YSc3O6 (Ia-3) by SCAN -> net magnetization 0.0 μB/atom
Cs2VSe3 (Cmcm) by r2SCAN+rVV10 (remark: the magnetic order is undecided) -> net magnetization 0.2 μB/atom
Fe7Co2 (P-3m1) by r2SCAN+rVV10 -> net magnetization 2.4 μB/atom
Pt8Si2P (C2/m) by r²SCAN -> net magnetization 0.0 μB/atom
ZrIrSi (Pnma) by r2SCAN+rVV10 -> net magnetization 0.0 μB/atom
Mg3In2Se6 (R3) by r2SCANh -> net magnetization 0.0 μB/atom
cubic ZrP2O7 (Pa-3) by r²SCAN -> net magnetization 0.0 μB/atom
Co8Ni23Ru (P4/mmm) by r²SCAN (remark: the magnetic order is undecided) -> net magnetization 1.1 μB/atom
chalcopyrite MgGeP2 by r2SCANh -> net magnetization 0.0 μB/atom
Ti3C2 (P-3m1) by r²SCAN -> net magnetization 0.0 μB/atom
Pt3Cd (Cmmm) by r²SCAN -> net magnetization 0.0 μB/atom
NaCuIn2S4 (I-4) by HSE06 -> net magnetization 0.0 μB/atom
YBi4Te7 (P-3m1) by r2SCAN+rVV10 -> net magnetization 0.0 μB/atom
Sr2GaTaO6 (I4/m) by HSE06 -> net magnetization 0.0 μB/atom
LaYSe3 (Pnma) by r²SCAN -> net magnetization 0.0 μB/atom
Dy2GaSi (Amm2) by r²SCAN (remark: 4f moments left out; the magnetic order is undecided) -> net magnetization 0.0 μB/atom